compound	system	functional	remark	integrated IR absorption intensity per cell, polarised along the surface normal [km/mol]
H-covered Si(001)-2×1	band of the Si-B stretch of BH2 bonded to two Si (mixed with the wag of BH2 bonded to two Si; the higher in wavenumber of 2 such; one mode per cell) at the reacting site after the step BH3(g) + H* → BH2* + H2(g) (at a surface Si atom), 2.4 nm² cell	DFT (PBEsol)	not checked against measurements; other bonds also changed, which the equation doesn't show; the product may have lower forms	0.3